zinc-blende InSb [F-43m], interstitial Ta, in the growth that favours it most, with chemical potentials relative to the elements of -0.11 eV for Ta by r2SCAN+rVV10 with HSE06 band edges (remark: an unsure finite-size correction; a lower state may be missing; the defect may not keep this charge in a larger cell; not checked against measurements) → formation energy in the +4 charge state with the Fermi level at the valence band maximum 3.41 eV
B-Ta2O5 [C2/c], vanadium (V, which isn't a vacancy) on Ta's site, in the growth that favours it most, with chemical potentials relative to the elements of -3.02 eV for V and -4.37 eV for Ta by r2SCAN with HSE06 band edges (remark: not checked against measurements) → formation energy in the 0 charge state with the Fermi level at the valence band maximum 1.31 eV, formation energy in the -1 charge state with the Fermi level at the valence band maximum 4.06 eV, formation energy in the -2 charge state with the Fermi level at the valence band maximum 7.51 eV, formation energy in the -3 charge state with the Fermi level at the valence band maximum 11.76 eV, formation energy with the Fermi level at midgap 1.31 eV
BiSbTe<sub>3</sub> [P2/m, monoclinic], Ta<sub>Bi</sub> defect, atomically ordered alloy, growth limit most favourable to defect formation, tantalum and bismuth chemical potentials of -0.84 and -0.34 eV, respectively, measured from the elements by r2SCAN+rVV10 with HSE06 band edges (remark: an unsure finite-size correction; not checked against measurements) → formation energy in the +2 charge state with the Fermi level at the valence band maximum 0.35 eV, formation energy in the +1 charge state with the Fermi level at the valence band maximum 0.80 eV, formation energy in the 0 charge state with the Fermi level at the valence band maximum 1.31 eV, formation energy with the Fermi level at midgap 0.96 eV
ZnO, Ca<sub>Zn</sub> defect, under the most favourable growth conditions for the dopant, Δμ_Ca = -3.13 eV and Δμ_Zn = 0 eV relative to the elemental phases by r2SCAN with HSE06 band edges (remark: not checked against measurements) → formation energy in the 0 charge state with the Fermi level at the valence band maximum 0.61 eV, formation energy with the Fermi level at midgap 0.61 eV
AlSb, Ti<sub>i</sub> defect, under the most favourable growth conditions for the dopant, Δμ_Ti = -0.97 eV relative to the elemental phase by r2SCAN+rVV10 with HSE06 band edges (remark: a lower state may be missing; not checked against measurements) → formation energy in the +2 charge state with the Fermi level at the valence band maximum 0.81 eV, formation energy in the +1 charge state with the Fermi level at the valence band maximum 1.04 eV, formation energy in the 0 charge state with the Fermi level at the valence band maximum 2.64 eV, formation energy in the -1 charge state with the Fermi level at the valence band maximum 4.51 eV, formation energy in the -2 charge state with the Fermi level at the valence band maximum 6.78 eV, formation energy with the Fermi level at midgap 1.92 eV
trigonal YOF, C<sub>i</sub> defect, under the most favourable growth conditions for the dopant, Δμ_C = 0 eV relative to the elemental phase by r2SCAN with HSE06 band edges (remark: a lower state may be missing; not checked against measurements) → formation energy in the +2 charge state with the Fermi level at the valence band maximum -0.69 eV, formation energy in the +1 charge state with the Fermi level at the valence band maximum 2.40 eV, formation energy in the 0 charge state with the Fermi level at the valence band maximum 6.36 eV, formation energy with the Fermi level at midgap 5.71 eV
2H-MoS2 [P63/mmc], Sn on S's site, in the growth that favours it most, with chemical potentials relative to the elements of 0 eV for Sn and -1.49 eV for S by r2SCAN+rVV10 with HSE06 band edges (remark: not converged with the cell's size; not checked against measurements) → formation energy in the +1 charge state with the Fermi level at the valence band maximum 1.53 eV, formation energy in the 0 charge state with the Fermi level at the valence band maximum 1.68 eV, formation energy in the -1 charge state with the Fermi level at the valence band maximum 2.37 eV, formation energy in the -2 charge state with the Fermi level at the valence band maximum 3.43 eV, formation energy with the Fermi level at midgap 1.63 eV
cubic AlP, C<sub>P</sub> defect, under the most favourable growth conditions for the dopant, Δμ_C = 0 eV and Δμ_P = -1.11 eV relative to the elemental phases by r2SCAN with HSE06 band edges + a hydrogenic model with r2SCAN's band mass (remark: not checked against measurements) → formation energy in the 0 charge state with the Fermi level at the valence band maximum 2.18 eV
zinc-blende BP [F-43m, cubic], Be<sub>B</sub> defect, under the most favourable growth conditions for the dopant, Δμ_Be = -0.23 eV and Δμ_B = -0.48 eV relative to the elemental phases by r2SCAN with HSE06 band edges (remark: not checked against measurements) → formation energy in the 0 charge state with the Fermi level at the valence band maximum 1.54 eV, formation energy in the -1 charge state with the Fermi level at the valence band maximum 1.75 eV, formation energy with the Fermi level at midgap 0.77 eV
GeSi<sub>3</sub> [P-4m2, tetragonal], Mo<sub>Ge</sub> defect, atomically ordered alloy, growth limit most favourable to defect formation, molybdenum and germanium chemical potentials of -1.41 and 0 eV, respectively, measured from the elements by r2SCAN with HSE06 band edges (remark: not checked against measurements) → formation energy in the 0 charge state with the Fermi level at the valence band maximum 4.17 eV, formation energy in the -1 charge state with the Fermi level at the valence band maximum 5.07 eV, formation energy with the Fermi level at midgap 4.17 eV
bixbyite In<sub>2</sub>O<sub>3</sub> [Ia-3, cubic], Y<sub>In</sub> defect, Wyckoff position 24d, 6-fold coordinated by O, mean distance 2.19 Å, chemical potentials at the lowest formation energy: Δμ(Y) = -5.08 eV, Δμ(In) = -0.02 eV (referenced to the elements) by r2SCAN with HSE06 band edges (remark: not checked against measurements) → formation energy in the 0 charge state with the Fermi level at the valence band maximum 0.32 eV, formation energy with the Fermi level at midgap 0.32 eV
cubic diamond (C), Mo<sub>C</sub> defect, under the most favourable growth conditions for the dopant, Δμ_Mo = -0.43 eV and Δμ_C = 0.12 eV relative to the elemental phases by r2SCAN with HSE06 band edges (remark: not converged with the cell's size; not checked against measurements) → formation energy in the +1 charge state with the Fermi level at the valence band maximum 11.82 eV, formation energy in the 0 charge state with the Fermi level at the valence band maximum 12.70 eV, formation energy in the -1 charge state with the Fermi level at the valence band maximum 16.80 eV, formation energy in the -2 charge state with the Fermi level at the valence band maximum 22.15 eV, formation energy with the Fermi level at midgap 12.70 eV